DFT results

At the r2SCAN level, C bound to the Mo vacancy in intermetallic Mo3Al in Pm-3n, No. 223 (C with 4 Mo and 2 Al neighbors) shows a partial charge on carbon from Bader analysis of -1.60 e and a C Bader volume of 13.0 Å^3.
At the r²SCAN on r²SCAN+rVV10 geometries level, a C atom (bonded to 3 H and O; C-O 1.39 Å) of intact adsorbed Ti(OMe)4 on hydroxylated monoclinic HfO2(-111), with 2.3 terminal OH and 2.3 bridging OH per nm² (coverage 0.76 per nm²) (remark: a bond of the surface opens) shows a ground-state QTAIM charge of C of 0.54 e, a Bader charge of C with the core hole (hole charge included) of -0.54 e and a gain in QTAIM electron population of the adsorbate due to the core hole (exaggerates the charge transfer) of 0.21.
At the r²SCAN on r²SCAN+rVV10 geometries level, a C atom (bonded to 3 F and C; C-F 1.35 to 1.36 Å, C-C 1.49 Å) of intact adsorbed hexafluoroacetylacetone (enol) on TiN(111) with a complete NH monolayer at the would-be N positions (adsorbed at a surface density of 1.08 × 10¹⁴ per cm²) (remark: an idealized termination; a bond of the surface opens) shows a ground-state QTAIM charge of C of 1.72 e, a Bader charge of C with the core hole (hole charge included) of 0.72 e and a gain in QTAIM electron population of the adsorbate due to the core hole (exaggerates the charge transfer) of 0.55.
At the r²SCAN on r²SCAN+rVV10 geometries level, a C atom (bonded to H, N and C; one of 2 alike) of intact adsorbed pyridine on clean β-Ga2O3(010) surface (adsorbed at a surface density of 0.73 × 10¹⁴ per cm²) (remark: the surface is metastable, as it has a lower form) shows a ground-state QTAIM charge of C of 0.28 e, a Bader charge of C with the core hole (hole charge included) of -0.78 e, a gain in QTAIM electron population of the adsorbate due to the core hole (exaggerates the charge transfer) of 0.20 and an initial-state ΔBE(C 1s) range across like atoms (max − min) of 0.18 eV.